formula  symmetry  theory  elastic constant C44 [GPa]  Poisson's ratio (Hill average)  longitudinal speed of sound in a polycrystal [km/s]  transverse speed of sound in a polycrystal [km/s]  elastic Debye temperature [K]
Sr₂SbBr  No. 166  PET-MAD-S 1.6 (machine-learned potential)  16.87  0.230  3.376  1.999  198.2